Simulation summary

1. KBe2(BO3)F2 (R32): DFT (PBEsol) net magnetic moment μ 0.00 μB per atom
2. hexagonal Ti3Re3Si2B (P-62m): DFT (r2SCAN) net magnetic moment μ 0.00 μB per atom
3. triclinic Ba3Si4B4O17 (P-1): DFT (r2SCAN) net magnetic moment μ 0.00 μB per atom
4. KMg4BiP2 (R-3m): r²SCAN+rVV10 net magnetic moment μ 0.00 μB per atom
5. GaP3O9 (Cc): DFT (r2SCAN) net magnetic moment μ 0.00 μB per atom
6. monoclinic Y2(OH)2F4·3H2O (C2/m): r²SCAN+rVV10 net magnetic moment μ 0.00 μB per atom
7. rhombohedral IrSeBr (R-3): r²SCAN+rVV10 net magnetic moment μ 0.00 μB per atom
8. hexagonal KNiSb (potassium nickel antimonide) (P6_3/mmc): r²SCAN+rVV10 net magnetic moment μ 0.00 μB per atom
9. Li2CuGaAs2 (I-42d): DFT (r2SCAN) net magnetic moment μ 0.00 μB per atom
10. BeP2O6 (I-42m): DFT (PBE) net magnetic moment μ 0.00 μB per atom
11. La2Rh3Sn5 (Ibam): DFT (r2SCAN) net magnetic moment μ 0.00 μB per atom
12. Cs2AuSF (Cmcm): hybrid DFT (HSE06) net magnetic moment μ 0.00 μB per atom
13. orthorhombic MnPoO3 (Pnma): DFT (r2SCAN) net magnetic moment μ 0.00 μB per atom
14. SrSO3 (R3m): r²SCAN+rVV10 net magnetic moment μ 0.00 μB per atom
15. triclinic Cu2ZnTcO6 (copper zinc technetium oxide) (P1): DFT (r2SCAN) (remark: the magnetic order is undecided) net magnetic moment μ 0.00 μB per atom
16. triclinic NaPb2PdF11 (sodium lead palladium fluoride) (P1): DFT (r2SCAN) net magnetic moment μ 0.00 μB per atom